DFT results

## O2 P2 Pt1 (R-3m)
RPA@r²SCAN results
enthalpy of formation: 0.1 eV atom⁻¹

## Sr2Fe4GeP3 (Amm2)
LDA results
remark: doubtful: it includes the strain energy of another functional's geometry
enthalpy of formation: -0.8 eV atom⁻¹